Q: What does hybrid DFT (HSE06) give for Tc on Zr's site in monoclinic ZrO2 (P21/c) (net spin 2 μB at charge -1 and 1 μB at charge -2) (remark: the spin is unsure)?
A: The ΔQ (-1/-2) is 1.55 amu^½ Å and the peak atomic displacement for the -1/-2 charge-state pair is 0.12 Å.

Task: estimate the DFT (r2SCAN) result for an O vacancy near the interface of amorphous HfO2 on amorphous SiO2 (model 2) (0.6 Å into the amorphous SiO2 from interface 1, total charge 0, reaction: the O vacancy + H2 → 2 H on its cations) (remark: one path at one site in one model; the bonds that change differ from those named; not checked against measurements).
Answer: initial-state energy relative to the isolated neutral site and gas-phase H2 0.33 eV, TS energy referenced to the separated reactants, neutral site and gas-phase H2 2.53 eV and formation energy of the final state from the neutral site and gas-phase H2 -0.06 eV